formula & space group & system & method & result & experiment \\
\hline
Ti2Zn3Si & Pmm2 & - & r2SCAN & enthalpy of formation -0.37 eV/atom & - \\
LiCuMg3Se4 & P-43m & ISPIN = 1 & r2SCAN & enthalpy of formation -1.21 eV/atom & - \\
VCu2Bi & P-3 & - & r2SCAN+rVV10 & crystallographic density Dx 9.00 g/cm^3; energy above the lowest-energy combination of other phases 52 meV/atom; cohesive energy (E_coh) 3.90 eV/atom; density of states at the Fermi level 0.44 per eV per atom & - \\
La3Nb5Se13 & C2/m & no spin & r2SCAN+rVV10 & crystallographic density Dx 6.54 g/cm^3; cohesive energy (E_coh) 5.42 eV/atom; density of states at the Fermi level 0.385 per eV per atom & - \\
BaFeZnP2 & P4/nmm & j: 1.0, double counting: fixed, kelvin: 600 & PBEsol+DMFT at 600 K with J = 1 eV and a fixed double counting & magnetic-ion contribution to the states at the poorer edge of the DMFT gap (0 if there is no gap or a wide band sets it) 0.00 % & - \\
WRe4OsC4 & P-6m2 & - & r2SCAN & crystallographic density Dx 17.72 g/cm^3; energy above the lowest-energy combination of other phases 116 meV/atom; cohesive energy (E_coh) 7.65 eV/atom; density of states at the Fermi level 0.38 per eV per atom & - \\
CeFeC2 & Cc & - & r2SCAN & atomic volume 13.0 Å³ per atom & - \\
Mn2Rh2H & Cmce & - & r2SCAN & modulus of rigidity (G) 84 GPa; elastic modulus 215 GPa & - \\
V2Cr3Si & P4/nmm & - & r2SCAN & atomic volume 12.7 Å³ per atom & - \\
Ca3Sn3O4 & R-3m & - & r2SCAN & net magnetic moment μ 0.00 Bohr magnetons per atom & - \\
Y2CuTe4 & Fd-3m & (310)-oriented surface & r2SCAN & ionization potential (IP) 4.95 eV & - \\
CdTe & P42/mnm & - & r2SCAN+rVV10 & enthalpy of formation -0.47 eV/atom & CdTe (F-43m): formation enthalpy = -102 kJ/mol (298 K) \\